Calculated properties

According to r2SCAN meta-GGA, a (11-20) slab of CoNiAlSi₂ in No. 156 (remark: on (11−20), next to Al, Co and Ni) has an energy of H2's fragments side by side in r2SCAN of -0.49 eV.
According to r2SCAN meta-GGA, a (01-15) slab of MnRh₂Ga₂Al₂ in No. 166 (remark: on (01−15), next to Mn and Rh) has an energy of H2's fragments side by side in r2SCAN of -0.61 eV.
According to r2SCAN meta-GGA, a (112) slab of Re₂OsGeAs₆ in No. 139 (remark: on (112), next to Os) has an energy of H2's fragments side by side in r2SCAN of -0.69 eV.
According to r2SCAN meta-GGA, a (0001) slab of Ta₆Nb₃Hg₃N₄ in No. 162 (remark: on (0001), next to Nb) has an energy of H2's fragments side by side in r2SCAN of -0.33 eV.
At the r2SCAN meta-GGA level, a (01-18) slab of Dy₂Mg₂NiCuBi₄ in No. 160 (remark: on the second side of (01−18), next to Dy and Ni) shows an energy of H2's fragments side by side in r2SCAN of -0.66 eV.
According to r2SCAN meta-GGA, a (11-20) slab of MgNi₂Ge₂ in No. 164 (remark: on (11−20), next to Mg and Ni) has an energy of H2's fragments side by side in r2SCAN of -0.24 eV.
According to r2SCAN meta-GGA, the (210) surface of Ba2MnO3 in Pnma (remark: on (210), next to Ba and Mn) has an energy of H2's fragments side by side in r2SCAN of -0.11 eV.
According to r2SCAN meta-GGA, a (001) slab of Ca₂ZrO₄ in No. 61 (remark: on (001), next to Ca and O) has an energy of H2's fragments side by side in r2SCAN of -0.19 eV.
At the r2SCAN meta-GGA level, the (0001) surface of Ru4Zn2Si3 in R-3m (remark: on (0001), next to Ru and Zn) shows an energy of H2's fragments side by side in r2SCAN of -1.05 eV.